{"compound": "Ni2·H2O", "space_group": "Pc", "method": "r²SCAN+rVV10", "largest local moment [μ_B]": 0.93, "abs(P(E_F)) [%]": 72}
{"compound": "ordered In0.6Al0.4N", "space_group": "R3m", "method": "r2SCAN", "mass density [g/cm^3]": 5.78, "E_hull (compound itself excluded from the hull) [meV atom⁻¹]": 126, "cohesive energy [eV/atom]": 4.42}
{"compound": "TiO2-II", "space_group": "Pbcn", "method": "r2SCAN", "net magnetic moment μ [μB/atom]": 0.0}
{"compound": "Bi4B18SeS17", "space_group": "P1", "method": "HSE06", "calculated smallest direct band-gap energy E_g,dir [eV]": 0.19}
{"compound": "TaVSbTe6", "space_group": "C2/c", "method": "r²SCAN+rVV10", "formation energy per atom [eV/atom]": -0.3}
{"compound": "FeRuO4", "space_group": "P2_12_12", "method": "r2SCAN", "net magnetic moment μ [μB/atom]": 0.0}
{"compound": "Ga3SbAs2", "space_group": "Cmc21", "method": "r²SCAN+rVV10", "formation energy per atom [eV/atom]": -0.3}
{"compound": "Co3Rh5", "space_group": "P-6m2", "method": "r2SCAN", "formation energy per atom [eV/atom]": 0.0}
{"compound": "NbWCo2", "space_group": "Cmmm", "method": "r2SCAN", "average volume per atom [Å^3/atom]": 14}
{"compound": "LuCr2Ga4", "space_group": "I4/mmm", "system": "(301) surface", "method": "r2SCAN", "E_vac − E_F [eV]": 4.0}
{"compound": "Ti3CdC2", "space_group": "R-3m", "method": "r2SCAN", "calculated energy gap [eV]": 0.0}
{"compound": "ZnZrO3", "space_group": "P21", "method": "r2SCAN", "mass density [g/cm^3]": 5.79, "E_hull (compound itself excluded from the hull) [meV atom⁻¹]": 45, "cohesive energy [eV/atom]": 5.99}
{"compound": "Ni2CoS6", "space_group": "Pnnm", "method": "r2SCAN", "mass density [g/cm^3]": 4.47, "E_hull (compound itself excluded from the hull) [meV atom⁻¹]": 26, "cohesive energy [eV/atom]": 3.94}
{"compound": "Ir2Au3", "space_group": "R-3m", "method": "r2SCAN", "average volume per atom [Å^3/atom]": 16}
{"compound": "La2CuCrO6", "space_group": "P-1", "method": "r²SCAN+U", "formation energy per atom [eV/atom]": -2.7}
{"compound": "PtMoO5", "space_group": "P2_1/c", "system": "(10-3)-oriented surface", "method": "r2SCAN", "surface energy per unit area [J m-2]": 1.0}